Calculated properties

Q: What does DFT-HSE06 give for a Sb dopant on an Y site in cubic Y2O3 (Y site surrounded by 6 O atoms averaging 2.28 Å away, m_tot(q = -2) = 0 μB, m_tot(q = -3) = 1 μB) (remark: it has rearranged away from the named sites; one charge is never the lowest (negative U); the host also self-traps holes; such energies were too low in their lab check)?
A: The photon energy of vertical emission on hole capture at charge -3, if radiative is 3.49 eV.

Q: What does HISS give for the complex formed by a Sn dopant on a Hf site and a Ta dopant on a Hf site in monoclinic HfO2 in P21/c (total spin moment of 0 μB in the -1 charge state and 1 μB in the -2 charge state, with a metastable structure in the -1 charge state) (remark: such values missed their lab check)?
A: The classical (Franck-Condon) emission energy for radiative electron capture at charge -1 is 0.15 eV and the vertical electron photoionization energy of the defect in charge state -2 is 2.08 eV.

Q: What does DFT-HSE06 give for the complex formed by a Sn dopant on an In site and an In vacancy defect in cubic In2O3 (first In site 6-coordinate by O, mean 2.18 Å, second In site 6-coordinate by O, mean 2.19 Å, spin-only moments 2 μB (charge +2) and 1 μB (charge +1)) (remark: such energies were too low in their lab check)?
A: The classical (Franck-Condon) emission energy for radiative electron capture at charge +2 is 0.93 eV.

Q: What does HISS give for the complex formed by a Fe dopant on a Ga site and an In dopant on a Ga site in wurtzite GaN in P63mc (total magnetic moment 4 μB for q = +1 and 5 μB for q = 0) (remark: such values missed their lab check)?
A: The classical (Franck-Condon) emission energy for radiative electron capture at charge +1 is 3.56 eV and the vertical excitation energy from the VBM to the defect level, initial charge state +1 is 0.50 eV.

Q: What does DD-r²SCAN give for a Co dopant on a Si site in 3C-SiC (total spin moment of 1 μB in the 0 charge state and 2 μB in the -1 charge state, with a metastable structure in the -1 charge state) (remark: such values missed their lab check)?
A: The classical (Franck-Condon) emission energy for radiative electron capture at charge 0 is 0.73 eV, the vertical electron photoionization energy of the defect in charge state -1 is 1.40 eV, the photon energy of vertical emission on hole capture at charge -1, if radiative is 1.20 eV and the vertical excitation energy from the VBM to the defect level, initial charge state 0 is 1.87 eV.

Q: What does DFT-HSE06 give for a N dopant on an O site in hexagonal La2O3 in P-3m1 (total spin moment of 0 μB in the +7 charge state and 1 μB in the +6 charge state, with a metastable structure in the +7 charge state) (remark: it has rearranged away from the named sites; a lower electronic state was found; one charge is never the lowest (negative U); an unsure charge correction; one charge would lose its carrier to a band; such energies were too low in their lab check)?
A: The classical (Franck-Condon) emission energy for radiative electron capture at charge +7 is 3.66 eV.

Q: What does HISS give for an Ag dopant on a Hf site in HfZrO4 in Pc (total magnetic moment 0 μB for q = -1 and 1 μB for q = -2) (remark: such values missed their lab check)?
A: The classical (Franck-Condon) emission energy for radiative electron capture at charge -1 is 3.08 eV and the vertical electron photoionization energy of the defect in charge state -2 is 5.56 eV.

Q: What does DFT-r2SCAN give for F on O's site next to Sn on Si's site in α-quartz SiO2 in P3221 (net spin 1 μB at charge 0 and 0 μB at charge -1, in a metastable form at charge 0) (remark: it has rearranged away from the named sites; such energies were too low in their lab check)?
A: The classical (Franck-Condon) emission energy for radiative electron capture at charge 0 is 1.70 eV, the vertical electron photoionization energy of the defect in charge state -1 is 4.52 eV, the photon energy of vertical emission on hole capture at charge -1, if radiative is 2.09 eV and the vertical excitation energy from the VBM to the defect level, initial charge state 0 is 4.91 eV.

Q: What does DD-r²SCAN give for Pd on Ti's site in rutile TiO2 in P42/mnm (net spin 1 μB at charge -1 and 2 μB at charge -2) (remark: depends on the cell's size; such values missed their lab check)?
A: The classical (Franck-Condon) emission energy for radiative electron capture at charge -1 is 0.32 eV and the vertical electron photoionization energy of the defect in charge state -2 is 2.56 eV.

Task: estimate the DD-r²SCAN result for the complex formed by a Ga vacancy defect and a H interstitial in monoclinic Ga2O3 (4-fold O-coordinated Ga site, mean distance 1.84 Å, total magnetic moment 1 μB for q = -1 and 0 μB for q = -2, metastable configuration for q = -1) (remark: such values missed their lab check).
Answer: classical (Franck-Condon) emission energy for radiative electron capture at charge -1 1.74 eV and vertical electron photoionization energy of the defect in charge state -2 4.56 eV

Task: estimate the DFT-r2SCAN result for the complex formed by a C dopant on a N site and an Al vacancy defect in wurtzite AlN (total magnetic moment 0 μB for q = +2 and 1 μB for q = +1) (remark: it has rearranged away from the named sites; the same atoms are lower as another defect; one charge is never the lowest (negative U); an unsure charge correction; such energies were too low in their lab check).
Answer: classical (Franck-Condon) emission energy for radiative electron capture at charge +2 1.65 eV, vertical electron photoionization energy of the defect in charge state +1 3.84 eV, photon energy of vertical emission on hole capture at charge +1, if radiative 1.06 eV and vertical excitation energy from the VBM to the defect level, initial charge state +2 3.26 eV

Task: estimate the DD-r²SCAN result for a Pb dopant on a Zr site in m-ZrO2 (total magnetic moment 1 μB for q = -1 and 0 μB for q = -2) (remark: one charge is never the lowest (negative U); the host also self-traps holes; such values missed their lab check).
Answer: photon energy of vertical emission on hole capture at charge -2, if radiative 2.25 eV and vertical excitation energy from the VBM to the defect level, initial charge state -1 4.34 eV